Simulation summary

Compound & Case & Theory & Remark & Computed mean energy of the lowest majority-channel dopant-induced gap band relative to the valence-band maximum [eV] & Computed E$_{min}$(IB, majority spin) − E$_{VBM}$ for the lowest in-gap impurity band [eV] & Computed top of the lowest majority-spin impurity band in the gap above the valence band edge [eV] & Degree of filling of the lowest majority-spin impurity band in the forbidden gap [%] & V-projected weight of the lowest spin-majority gap impurity band [%] & V-neighbor fraction of the lowest majority-spin IB in the gap [%] \\
\hline
4H-SiC (P63mc) with V on 6.25% of the Si sites (3.0×10²¹ cm⁻³) & periodic array of neutral dopants, site beside 4 C (quasi-cubic), at the undoped r2SCAN lattice, no spin-orbit coupling & r²SCAN & not checked against measurements & 1.44 & 1.37 & 1.56 & 89 & 84 & 3 \\